At the DFT (r2SCAN) level, a Si vacancy with added 2 H near the interface of Si3N4 on Si(001) (3.8 Å into the Si from interface 1) (remark: one site in one model; shallow levels aren't counted) shows a stable defect charge at E_F − E_V = 0, with E_V that of Si of 1 e and a stable defect charge at the n-type limit of the Si gap (E_F = E_CBM) of -1 e. According to ωB97M-V//ωB97X-D3(BJ), the gas-phase dissociative ionization e⁻ + SeH(NMe2) → Se(NMe2)⁺ + H + 2 e⁻ (remark: not checked against measurements) has an E_th (thermochemical, 0 K) of 10.47 eV. At the DFT (r2SCAN) level, substitutional beryllium (Be_Si) in silicon (charge state -2) shows a Be off-site displacement Δr of 0.00 Å. At the optB88-vdW//r2SCAN+rVV10 level, the reaction Mo(PhEt)2 → C16H19Mo* + H* (by C-H scission; Mo(PhEt)2 = bis(ethylbenzene)molybdenum) on bare W(110) (1.13 nm² cell) (remark: not checked against measurements; a structure isn't fully relaxed) shows an adsorbed-product state energy with respect to the isolated reactants of -3.78 eV. According to transition-state theory on r2SCAN+rVV10, bis(ethylcyclopentadienyl)ruthenium adsorbed on a full inhibitor layer of ethanol (bound by EtOH + OH* → C2H5O* + H2O; 4.7 per nm²) on amorphous Ta2O5 with 4.7 OH per nm² (1.27 nm² cell) (remark: not checked against measurements; one patch of a glass that a learned potential made; the slab has a lower form; with estimated vibrations) has a 150 °C rate constant for desorption as the intact molecule, as log10(k/s⁻¹) of 12.0. According to rev-vdW-DF2, Mo(N(CH3)2) adsorbed on Mo/Si-terminated tetragonal MoSi2(110) (remark: this method missed its lab check) has a formation energy w.r.t. Mo(s) + CH₄(g) + NH₃(g) + H₂(g) of 2.36 eV. At the RPBE + defect scattering theory level, a molybdenum-on-silicon antisite (Mo_Si) in pentamolybdenum trisilicide in No. 140 (Si (4a) site) (remark: not checked against measurements) shows a Δρ_0,avg/c in the dilute limit of 51.2 μΩ cm per at.%. At the harmonic transition-state theory on RPBE//rev-vdW-DF2 level, the bond-breaking step BH₃* → BH₂* + H* on chlorine-precovered molybdenum (110), 8.9 Cl nm⁻² (A = 1.12 nm²) (remark: the layer rearranges into a higher form than its reference, and a lower one may exist) shows a log10(k_f/s⁻¹) at 200 °C of 10.4, a log10(k_f/s⁻¹) at 300 °C of 10.8, a log10(k_f/s⁻¹) at 400 °C of 11.1 and a log10 of the reverse rate coefficient in s⁻¹ per surface site at 300 °C, for unit coverages of the reacting species of 9.3.